(010)-oriented Al₇Ca₃Pt₄ surface (Immm) by r2SCAN (remark: on the Ca3Al side of (010), next to Al and Ca) → kinetic barrier to dissociation of surface-bound N₂ with the r2SCAN meta-GGA 1.44 eV, r2SCAN saddle-point energy for N₂ dissociation -0.058 eV, r2SCAN dissociative adsorption energy of N₂ (adjacent fragments) -1.15 eV
YIrZn2 (Cmcm), (010) surface by r2SCAN (remark: on (010), next to Y and Zn) → kinetic barrier to dissociation of surface-bound N₂ with the r2SCAN meta-GGA 1.23 eV, r2SCAN activation energy for N₂ dissociation from the gas phase 0.88 eV, r2SCAN dissociative adsorption energy of N₂ (adjacent fragments) 0.19 eV, r2SCAN saddle-point energy for N₂ dissociation 0.876 eV
(110)-oriented Co₂Fe surface (P4/mmm) by r2SCAN (remark: on (110), next to Co and Fe) → kinetic barrier to dissociation of surface-bound N₂ with the r2SCAN meta-GGA 1.63 eV, r2SCAN activation energy for N₂ dissociation from the gas phase 1.27 eV, r2SCAN dissociative adsorption energy of N₂ (adjacent fragments) -0.72 eV, r2SCAN saddle-point energy for N₂ dissociation 1.270 eV
(001)-oriented Co₅GaMn₄ surface (P4/mmm) by r2SCAN (remark: on (001), next to Co and Mn) → kinetic barrier to dissociation of surface-bound N₂ with the r2SCAN meta-GGA 1.46 eV, r2SCAN activation energy for N₂ dissociation from the gas phase 1.19 eV, r2SCAN dissociative adsorption energy of N₂ (adjacent fragments) -1.18 eV, r2SCAN saddle-point energy for N₂ dissociation 1.193 eV
(0001)-oriented Ca₂Rh₃Zn surface (R3̄m) by r2SCAN (remark: on (0001), nearest to Rh) → kinetic barrier to dissociation of surface-bound N₂ with the r2SCAN meta-GGA 1.41 eV, r2SCAN activation energy for N₂ dissociation from the gas phase 0.06 eV, r2SCAN saddle-point energy for N₂ dissociation 0.056 eV
Ca3Ir (Pnma), (010) surface by r2SCAN (remark: on (010), next to Ca and Ir) → kinetic barrier to dissociation of surface-bound N₂ with the r2SCAN meta-GGA 1.05 eV, r2SCAN activation energy for N₂ dissociation from the gas phase 0.33 eV, r2SCAN dissociative adsorption energy of N₂ (adjacent fragments) -2.04 eV, r2SCAN saddle-point energy for N₂ dissociation 0.326 eV
(112̄0)-oriented Nb₇Rh surface (R3̄m) by r2SCAN (remark: on the Nb3Rh side of (11−20), next to Nb) → kinetic barrier to dissociation of surface-bound N₂ with the r2SCAN meta-GGA 0.71 eV, r2SCAN saddle-point energy for N₂ dissociation -2.328 eV, r2SCAN dissociative adsorption energy of N₂ (adjacent fragments) -4.39 eV
BaAg2Sn2 (I4/mmm), (103) surface by r2SCAN (remark: on (103), next to Ag, Ba and Sn) → kinetic barrier to dissociation of surface-bound N₂ with the r2SCAN meta-GGA 3.61 eV, r2SCAN activation energy for N₂ dissociation from the gas phase 3.44 eV, r2SCAN dissociative adsorption energy of N₂ (adjacent fragments) 2.70 eV, r2SCAN saddle-point energy for N₂ dissociation 3.438 eV
Hf2N (P42/mnm), (111) surface by r2SCAN (remark: on the Hf3N side of (111), next to Hf) → kinetic barrier to dissociation of surface-bound N₂ with the r2SCAN meta-GGA 0.27 eV, r2SCAN dissociative adsorption energy of N₂ (adjacent fragments) -6.10 eV